DFT results

Crystal	Space group	Case	Method	κL along a in a single 100 nm grain [W/m·K]	Intragranular κ_lat along the b axis (grain size 100 nm) [W/m·K]	κL along c in a single 100 nm grain [W/m·K]
Sr7CaPd2O12	R32	at 300 K	r2SCAN	2.7	2.7	3.4
IrY2O6	P2_1/c, no. 14	at a temperature of 300 K	r2SCAN	2.8	3.1	1.9
orthorhombic yttrium chromite	-	at a temperature of 600 K	r2SCAN+U	3.5	3.6	3.4
Ba3Si4P6	P2_1/m, no. 11	at a temperature of 600 K	r2SCAN	0.83	0.53	0.44